Simulation summary

compound & symmetry & method & remark & formation energy [eV per atom] \\
\hline
RuNiZnGa & F-43m & PBEsol & - & -0.3 \\
Ta8SiC3 & P-3m1, No. 164 & PBEsol & - & -0.3 \\
K3WO3F3 & R3 & LDA & doubtful: it includes the strain energy of another functional's geometry & -2.8 \\
Al2Co6ZrY3 & R3m, No. 160 & PET-OMat-S (machine-learned potential) & - & -0.3 \\
Mo2TiTaP4 & Pmm2, No. 25 & r²SCAN & - & -0.9 \\
Al4AsSe3 & I4/mmm, No. 139 & HSE06 & - & -0.5 \\
Zn5SeTe4 & R3m & vdW-DF3-opt2 & doubtful: it includes the strain energy of another functional's geometry & -0.4 \\
V2Zr2CN3 & Pm, No. 6 & r2SCAN+rVV10 & doubtful: it includes the strain energy of another functional's geometry & -1.4 \\
Hf2PSe2 & R-3m, No. 166 & HSE06+D3(BJ) & - & -1.5 \\
ZrNbAs & P4/nmm & AM05 & doubtful: it includes the strain energy of another functional's geometry & -0.9 \\
InAl3N2As2 & P3m1 & SCAN & - & -0.5 \\
Sr2OTe & P4/nmm, No. 129 & r²SCAN & doubtful: two programs disagree under PBEsol & -2.5 \\
Ir2MoMg & P4/mmm, No. 123 & RPA@r2SCAN & doubtful: it includes the strain energy of another functional's geometry & -0.3 \\
AlIn6P7 & R3m, No. 160 & mBEEF & doubtful: it includes the strain energy of another functional's geometry & -0.4 \\
PbZnP2 & I-42d, No. 122 & r²SCAN & - & -0.1 \\
ZnTlInSnP4 & I-4 & MACE-MPA-0 (machine-learned potential) & - & -0.1 \\
TiCo5 & P-62m & r²SCAN & doubtful & 0.0 \\
Al4Ti5Y & P4/mmm, No. 123 & BEEF-vdW & - & -0.2 \\
AlTiNb & Imma, No. 74 & LDA & doubtful: it includes the strain energy of another functional's geometry & -0.1 \\
MgHfRuRh & F-43m & BEEF-vdW & - & -0.6 \\
CaBa3S4 & P4/mmm, No. 123 & r2SCAN+D3(BJ) & doubtful: it includes the strain energy of another functional's geometry & -2.5 \\
NaCsS & P42/mmc, No. 131 & GAM & - & -0.7 \\
Al3Ni2Nb & P4/mmm, No. 123 & PBEsol & - & -0.6 \\
AgMgSeSO6 & Cm, No. 8 & SevenNet-l3i5 (machine-learned potential) & - & -1.2 \\